Computed values

According to HISS, a Si dangling bond (backed by three O) with added NH2 near the interface of SiO2 on Si0.75Ge0.25(001) strained to Si (d_int = 3.6 Å (in a-SiO₂, from interface #2)) (remark: one site in one model; shallow levels aren't counted; a lower structure may be missing) has a stable charge state across the Si₀.₇₅Ge₀.₂₅ band gap of 0.00 e.